compound; space group; functional; result
PaPu2Zn6; R-3m; DFT-r2SCAN; "plasma frequency 2.96 eV; vF,rms 3.91 ×10⁵ m/s; interconnect figure of merit ρλ 24.4 ×10⁻¹⁶ Ω m²; minimum plasma frequency 2.49 eV; largest principal plasma frequency 3.72 eV; best-axis ρλ 14.8 ×10⁻¹⁶ Ω m²"
C12H18O5; P-1, triclinic; DFT-HSE06; calculated bandgap energy 4.43 eV
La2 N3 Ni1; Immm, orthorhombic; DFT-r2SCAN; "average Bader charge of La 1.84 e; average Bader charge of Ni 0.73 e; average Bader charge of N -1.47 e"
F6 Mg1 Ru1; R-3, rhombohedral; DFT-r2SCAN; "average Bader charge of Mg 1.81 e; average Bader charge of Ru 2.27 e; average Bader charge of F -0.68 e"
Au1 Pd5 Zn4; P4/mmm, tetragonal; DFT-r2SCAN; "shortest Pd–Zn bond length 2.58 Å; shortest Pd–Au bond length 2.85 Å"
C8H10K2N2Zn; C2/c; r2SCAN+rVV10; bulk modulus B0 11 GPa
RbNaMg2As2; P4mm; r2SCAN+rVV10; formation energy from the elements -0.78 eV per atom
Br1 Hg2 In1; Cmcm, orthorhombic; r2SCAN+rVV10; "unscreened free-electron (Drude) plasma energy 2.69 eV; smallest principal Drude plasma energy ħω_p 1.21 eV; energy of the lowest-lying plasmon 0.91 eV; above-plasmon transparency window width 0.46 eV; opaque-surface solar absorptance α_sol 56 %; daylight transmission at 10 nm thickness 15 %"